Calculated properties

Task: estimate the DFT (r2SCAN) result for CrTaN2 (P4/mmm).
Answer: ΔH_f -0.95 eV atom⁻¹

Q: What does r²SCAN+rVV10 give for Al3Se2S (Cm) (remark: doubtful: it includes the strain energy of another functional's geometry)?
A: The ΔH_f is -0.89 eV atom⁻¹.

Task: estimate the rev-vdW-DF2 result for RhSBr (Pmmn).
Answer: ΔH_f -0.62 eV atom⁻¹

Q: What does DFT (PBE) give for VHfN2 (P-6m2)?
A: The ΔH_f is -1.24 eV atom⁻¹.

Task: estimate the DFT (PBE) result for Zn6S4SeTe (P3m1).
Answer: ΔH_f -0.74 eV atom⁻¹

Q: What does DFT (PBEsol) give for VGaCGe (P3m1) (remark: doubtful)?
A: The ΔH_f is 0.60 eV atom⁻¹.

Q: What does PET-OMat-S (machine-learned potential) give for ZnMnV (Ama2)?
A: The ΔH_f is 0.09 eV atom⁻¹.

Task: estimate the DFT (PBE) result for PtZrAs2Cl2 (P2/m) (remark: doubtful: it includes the strain energy of another functional's geometry).
Answer: ΔH_f -0.45 eV atom⁻¹